* Ba3LaBi2 (Immm, No. 71): MACE-MPA-0 (machine-learned potential) G_Hill 13.95 GPa, Young's modulus E in the Hill approximation 34.83 GPa
* ordered Si0.5Ge0.5 (P63mc, No. 186), cell parameters taken from SiSn: LDA (remark: doubtful) G_Hill 40.21 GPa, Young's modulus E in the Hill approximation 76.75 GPa, elastic stiffness constant C11 81.58 GPa, elastic stiffness constant C12 -3.68 GPa, elastic stiffness constant C13 -8.23 GPa, elastic stiffness constant C33 88.17 GPa
* Ag2ClF (P4/mmm): SevenNet-l3i5 (machine-learned potential) G_Hill 4.12 GPa, Young's modulus E in the Hill approximation 11.99 GPa, elastic stiffness constant C11 49.03 GPa, elastic stiffness constant C12 40.12 GPa, elastic stiffness constant C13 42.56 GPa, elastic stiffness constant C33 75.71 GPa
* rock salt InN (Fm-3m, No. 225), cell parameters taken from ScN: MACE-MPA-0 (machine-learned potential) G_Hill 139.1 GPa, Young's modulus E in the Hill approximation 364.6 GPa, elastic stiffness constant C11 524.5 GPa, elastic stiffness constant C12 218.9 GPa, elastic stiffness constant C44 130.7 GPa, νH 0.311
* ordered HgS0.5Se0.5 (Cm, No. 8): PET-OMat-S (machine-learned potential) G_Hill 14.62 GPa, Young's modulus E in the Hill approximation 39.54 GPa
* chalcopyrite ZnGeAs2 (I-42d): r2SCAN G_Hill 44.63 GPa, Young's modulus E in the Hill approximation 110.7 GPa, elastic stiffness constant C11 112.1 GPa, elastic stiffness constant C12 49.95 GPa, elastic stiffness constant C13 50.90 GPa
* chalcopyrite AgInTe2: PBEsol G_Hill 14.48 GPa, Young's modulus E in the Hill approximation 39.19 GPa, elastic stiffness constant C11 56.16 GPa, elastic stiffness constant C12 38.63 GPa, elastic stiffness constant C13 38.62 GPa, elastic stiffness constant C33 56.04 GPa
* cryolite-type Na3LuF6: PET-MAD-S 1.6 (machine-learned potential) G_Hill 21.83 GPa, Young's modulus E in the Hill approximation 56.33 GPa, νH 0.290, longitudinal sound velocity vl (polycrystalline) 4.096 km/s, aggregate shear-wave velocity VS 2.228 km/s, Debye temperature from elastic constants 310.7 K
* CdZnS2 (P3m1): PET-OMat-S (machine-learned potential) G_Hill 23.30 GPa, Young's modulus E in the Hill approximation 61.75 GPa, elastic stiffness constant C11 87.95 GPa, elastic stiffness constant C12 44.25 GPa, elastic stiffness constant C13 38.92 GPa, elastic stiffness constant C33 111.4 GPa
* MgTe (F-43m): MACE-MPA-0 (machine-learned potential) G_Hill 11.60 GPa, Young's modulus E in the Hill approximation 31.44 GPa, elastic stiffness constant C11 45.27 GPa, elastic stiffness constant C12 31.48 GPa, elastic stiffness constant C44 16.44 GPa, νH 0.355
* MnB2 (P6/mmm, No. 191): r2SCAN (remark: not the ground state; doubtful) G_Hill 109.8 GPa, Young's modulus E in the Hill approximation 267.3 GPa, elastic stiffness constant C11 462.6 GPa, elastic stiffness constant C12 206.5 GPa, elastic stiffness constant C13 36.74 GPa, elastic stiffness constant C33 173.4 GPa
* CdSiMoO6 (P312, No. 149): PET-OMat-S+D3(BJ) (machine-learned potential) G_Hill 57.98 GPa, Young's modulus E in the Hill approximation 152.3 GPa, elastic stiffness constant C11 300.5 GPa, elastic stiffness constant C12 146.8 GPa, elastic stiffness constant C13 73.08 GPa, elastic stiffness constant C33 148.6 GPa
* cubic CaSiO3 perovskite (Pm-3m): r2SCAN G_Hill 170.8 GPa, Young's modulus E in the Hill approximation 415.3 GPa, elastic stiffness constant C11 390.9 GPa, elastic stiffness constant C12 170.0 GPa, elastic stiffness constant C44 228.8 GPa
* antiperovskite Mn3PdN: SevenNet-0 (machine-learned potential) (remark: not the ground state) G_Hill 35.82 GPa, Young's modulus E in the Hill approximation 94.46 GPa, elastic stiffness constant C11 154.1 GPa, elastic stiffness constant C12 52.97 GPa, elastic stiffness constant C44 28.37 GPa
* Sr2TiNbO6 (P4/mmm, No. 123): MACE-MPA-0 (machine-learned potential) G_Hill 90.18 GPa, Young's modulus E in the Hill approximation 230.5 GPa, elastic stiffness constant C11 331.0 GPa, elastic stiffness constant C12 92.75 GPa, elastic stiffness constant C13 97.52 GPa, elastic stiffness constant C33 318.7 GPa
* GaAl2N3 (P3m1, No. 156): PET-MAD-S 1.6 (machine-learned potential) G_Hill 120.4 GPa, Young's modulus E in the Hill approximation 299.2 GPa, elastic stiffness constant C11 370.5 GPa, elastic stiffness constant C12 122.1 GPa, elastic stiffness constant C13 96.04 GPa, elastic stiffness constant C33 372.6 GPa
* PdNi2 (Immm, No. 71): EAM (force field) G_Hill 50.88 GPa, Young's modulus E in the Hill approximation 136.9 GPa, νH 0.345, longitudinal sound velocity vl (polycrystalline) 4.647 km/s, aggregate shear-wave velocity VS 2.258 km/s, Debye temperature from elastic constants 326.2 K
* CuZnS2 (C2/m, No. 12): PET-OMat-S (machine-learned potential) G_Hill 20.67 GPa, Young's modulus E in the Hill approximation 55.85 GPa, νH 0.351, longitudinal sound velocity vl (polycrystalline) 4.380 km/s, aggregate shear-wave velocity VS 2.098 km/s, Debye temperature from elastic constants 272.8 K
* CoPd3Fe2 (Amm2): PET-OMat-S (machine-learned potential) G_Hill 46.01 GPa, Young's modulus E in the Hill approximation 124.6 GPa, νH 0.354, longitudinal sound velocity vl (polycrystalline) 4.541 km/s, aggregate shear-wave velocity VS 2.158 km/s, Debye temperature from elastic constants 301.9 K
* 4H-Ge: LDA G_Hill 45.67 GPa, Young's modulus E in the Hill approximation 111.8 GPa, elastic stiffness constant C11 134.3 GPa, elastic stiffness constant C12 37.31 GPa, elastic stiffness constant C13 30.94 GPa, elastic stiffness constant C33 140.9 GPa [lab value: Ge (Fd-3m): shear modulus 54.5 GPa (isotropic aggregate from single-crystal elastic data), Young's modulus 132 GPa]
* c-BN: PBE G_Hill 382.5 GPa, Young's modulus E in the Hill approximation 856.0 GPa, elastic stiffness constant C11 782.2 GPa, elastic stiffness constant C12 170.6 GPa, elastic stiffness constant C44 444.2 GPa [lab value: shear modulus 405 GPa (cubic, polycrystal, 298 K), Young's modulus 890 GPa (cubic, polycrystal, sintered single-phase compact), C11 820 GPa (cubic, 298 K), C12 190 GPa (cubic (c-BN)), C44 480 GPa (cubic)]
* ZnWO4 (F-43m, No. 216), cell parameters taken from ZnTeO4: PBEsol G_Hill 12.02 GPa, Young's modulus E in the Hill approximation 33.87 GPa, elastic stiffness constant C11 71.31 GPa, elastic stiffness constant C12 57.33 GPa, elastic stiffness constant C44 17.28 GPa
* ordered Hg0.5Zn0.5S (P63mc, No. 186): Stillinger-Weber (force field) G_Hill 28.25 GPa, Young's modulus E in the Hill approximation 76.45 GPa, elastic stiffness constant C11 130.2 GPa, elastic stiffness constant C12 67.43 GPa, elastic stiffness constant C13 63.92 GPa, elastic stiffness constant C33 130.1 GPa
* VMoN2 (R-3m, No. 166): MACE-MPA-0 (machine-learned potential) G_Hill 90.25 GPa, Young's modulus E in the Hill approximation 241.9 GPa, elastic stiffness constant C11 409.3 GPa, elastic stiffness constant C12 197.8 GPa, elastic stiffness constant C13 188.2 GPa, elastic stiffness constant C33 323.9 GPa